Simulation summary

* Ag1 O5 S1 Sc1 [No. 15]: r2SCAN-L directional harmonic mean hole mass ⟨1/mh*⟩⁻¹ 2.927 mₑ
* Ge2 Hf1 O8 Sn1 [No. 10]: DFT (r2SCAN) mean atomic volume 10.8 Å^3/atom
* Cd3ZnS3Te [Pm], +1% biaxial strain in the (010) plane: DFT (r2SCAN) total energy per atom referenced to zero strain 1.412 meV per atom, average in-plane normal stress (+ tensile, − compressive) 0.869 GPa
* Co1 Cr1 Fe1 Pb1 [No. 216], lattice parameters set to CrFeCoGe values: SCAN net spin moment 0.80 μB/atom
* ordered GaP₀.₅Sb₀.₅ [No. 12]: DFT (LDA) (remark: without LO-TO splitting) highest Γ-point phonon frequency 189 cm-1
* LaPtAsO [P4/nmm]: mBEEF ΔEf -2.10 eV atom⁻¹
* Ag1 O2 Sc1 [No. 194]: DFT-PBEsol (remark: without LO-TO splitting) highest Γ-point phonon frequency 672 cm-1
* Au1 Cs1 Se2 Zn1 [No. 67]: hybrid DFT (HSE06) cell length a 6.420 Å, unit-cell edge length b 14.00 Å, unit cell dimension c 6.696 Å, mass density 6.106 g/cm^3, mean NN distance 2.716 Å, avg. distance from Se to its 3 NNs 2.486 Å
* O9 Pb3 Ti2 Zr1 [No. 99]: DFT-PBEsol (remark: doubtful: it relaxed to a cell whose proportions differ from the given one's by over 8%; without LO-TO splitting) highest Γ-point phonon frequency 818 cm-1
* Hg2 S1 Se4 Zn3 [No. 160]: DFT (r2SCAN) CBM effective mass 0.06 mₑ
* Ir2 Pb1 Sc1 [No. 225]: SevenNet-l3i5 (machine-learned potential) (remark: without LO-TO splitting) highest Γ-point phonon frequency 167 cm-1
* ordered Ge₀.₅Si₄.₅C [No. 25], uniaxial [100] strain of +1.6%: DFT (LDA) average DOS within approximately ±0.4 eV of the Fermi level 0.064 states/eV per atom